* low-density a-InGaZnO₄ (ρ = 5.53 g/cm³), Zn atom (bonded to 4 O; 3.87 Å from the defect) at an O vacancy holding one H (charge -1; as H on metal; the missing O was bonded to 2 In and 1 Ga; nearest metals In at 1.9 Å, Ga at 1.9 Å, In at 2.1 Å, Zn at 3.9 Å and Zn at 3.9 Å): LAK on r²SCAN geometries (remark: such values missed their lab check; a learned potential made the glass; metals trap two of the electrons, and in HSE06 such forms are almost never as stable as charge +1) ⁶⁷Zn quadrupolar coupling constant C_Q 24.6 MHz
* V adatom on free-standing N-doped monovacancy graphene, with the 3 atoms around the C vacancy replaced by N, as-landed position, N_sheet = 71 with PBC: r²SCAN+rVV10 work function of the atom-bearing side 3.31 eV
* pristine RuAl (110) facet, surface Ru atom (bonded to 6 Al and 4 Ru, and to N of the adsorbate; 0.3 Å above the adsorbate-free surface's top heavy atom; one of 2 alike) beside intact adsorbed Ta(NMe2)5, 1.00 nm⁻² coverage: r²SCAN+rVV10 (remark: at best metastable, as a reacted form is lower) smallest bonded Ru–Al distance 2.53 Å, length of the longest ruthenium–aluminum bond 2.84 Å, minimum Ru–Ru bond length 2.86 Å, longest Ru-Ru bond distance 3.23 Å, d(Ru–N_ads) 2.19 Å
* anatase-type TiO₂ containing 1 oxygen vacancy and 2 Ti-site Dy for every 12 formula units, most stable configuration found, cell and ions fully relaxed, P1 symmetry, ideal anatase axes (a ≤ b), single-domain response at fixed strain, T = 0 K: LDA (remark: the same calculation in r2SCAN+rVV10 missed its lab check; the anatase cell is partly reconstructed) large-signal εr (E ∥ b, ±1 MV/cm) 27.6, field-induced polarization at 1 MV/cm along the b axis, for the stiffer field polarity 2.34 μC/cm², volumetric capacitive energy density at 1 MV cm⁻¹ along b, for the field sign giving the smaller induced polarization 1.16 J/cm³, P(1 MV/cm) − P(0) along the softer sense of b 2.36 μC/cm², charged energy density for a b-axis field of 1 MV/cm with the dielectrically softer polarity 1.18 J/cm³
* surface reaction Rh(CO)₂_ads → Rh(CO)_ads + CO_ads at the Al/Rh-terminated (110) surface of RhAl: r²SCAN+rVV10//rev-vdW-DF2 (remark: this method puts whole depositions too far uphill) reaction energy at infinite separation of the adsorbed species 0.34 eV
* zinc(II) oxide (ZnO), N–H defect pair (N(O)–Hᵢ), charge +1, spin 1/2, about Cs symmetry, nucleus: Zn with 3 O at 1.96 to 1.98 Å and 1 N at 1.98 Å, 1.98 Å from the atom with the most spin, mean of 2 alike: PBEsol on HSE06 geometries CQ(⁶⁷Zn) 7.01 MHz, N↑ − N↓ in the atom's Voronoi cell 0.020 electrons
* 1.5×10²¹ cm⁻³ Sn-doped Si₃Ge (P-4m2 host, Ge-site dopant fraction 12.5%), ordered alloy, neutral dopants in a periodic supercell, undoped r2SCAN lattice parameters, without SOC: TASK on r²SCAN geometries (remark: not checked against measurements) conduction electron group velocity as a fraction of the undoped band's at the filling level for one electron per dopant atom, corrected for folding by the dopant superlattice 1, spectral weight of the unfolded conduction band at the level corresponding to one electron per dopant 99 %, contribution of tin orbitals to the conduction band at the hypothetical Fermi surface for one electron per dopant 4.8 %, contribution of the replaced host atom to the conduction band before doping, at the Fermi level for one electron per dopant 4.5 %
* reaction Mo(Cp)* → Mo* + (Cp)* on Si-terminated hexagonal MoSi2(10-11): harmonic transition-state theory on optB88-vdW//rev-vdW-DF2 (remark: the same calculation in rev-vdW-DF2 missed its lab check on barriers; only an estimate, as no saddle converged) log10 of the forward rate coefficient in s⁻¹ at 200 °C -13.2, log10 of the forward rate coefficient in s⁻¹ at 300 °C -8.6, log10 of the forward rate coefficient in s⁻¹ at 400 °C -5.4, log10(k_rev/s⁻¹) at 300 °C, per site at unit coverages 9.0
* wurtzite-structure Al₀.₈₃Sc₀.₁₇N with 4.17% of its cation sites occupied by La, unstressed, one Al₃₈Sc₈La₂N₄₈ SQS, uniform polarity inversion across the flat-layer hexagonal state: PBEsol (remark: the same calculation in r2SCAN+rVV10 missed its lab check; real films switch at far lower fields) Ec (intrinsic, max. path slope, forward) 19.7 MV/cm, ideal coercive field from the steepest point of the switching energy profile, backward 19.8 MV/cm
* BF₃ on Si(110) terminated by one H atom per surface Si atom, associative (non-dissociative) adsorption at 0.80 nm⁻²: r²SCAN+rVV10 shortest non-bonded adsorbate B to surface H distance 2.35 Å, largest change in d(B–F) from the free to the adsorbed molecule 0.004 Å
* the reaction Al(acac)(CH3)* → Al(acac)* + CH3* on Mo(110), acac: acetylacetonate: harmonic transition-state theory on RPBE//rev-vdW-DF2 log10 of the forward rate coefficient in s⁻¹ at 200 °C -1.6, log10 of the forward rate coefficient in s⁻¹ at 300 °C 0.8, log10 of the forward rate coefficient in s⁻¹ at 400 °C 2.5, log10(k_rev/s⁻¹) at 300 °C, per site at unit coverages 5.2
* Co(CO)₃* → Co(CO)₂* + CO* on Si-terminated CoSi₂(111) with 16.1 preadsorbed Si atoms/nm², slab area 1.12 × 10⁻¹⁴ cm² per cell: harmonic transition-state theory on optB88-vdW//rev-vdW-DF2 (remark: the same calculation in rev-vdW-DF2 missed its lab check on clean surfaces' barriers) log10 of the forward rate coefficient in s⁻¹ at 200 °C 9.9, log10 of the forward rate coefficient in s⁻¹ at 300 °C 10.4, log10 of the forward rate coefficient in s⁻¹ at 400 °C 10.8, log10(k_rev/s⁻¹) at 300 °C, per site at unit coverages 9.5